First-principles data

CH3CH2I* → CH2CH2I* + H* step on rhodium(111) carrying 2.5 preadsorbed N,N'-dimethylacetamidinate (Me-amd) ligands per nm², 1.57 nm² cell, Me-amd: N,N'-dimethylacetamidinate; r2SCAN+rVV10//rev-vdW-DF2 (remark: the same calculation in rev-vdW-DF2 missed its lab check on clean surfaces' barriers; the slab's lower magnetic state isn't used; a reactant or product has no intact minimum); activation barrier from the adsorbed reactant: 1.02 eV; energy of the transition state relative to the gas-phase reactant: -0.22 eV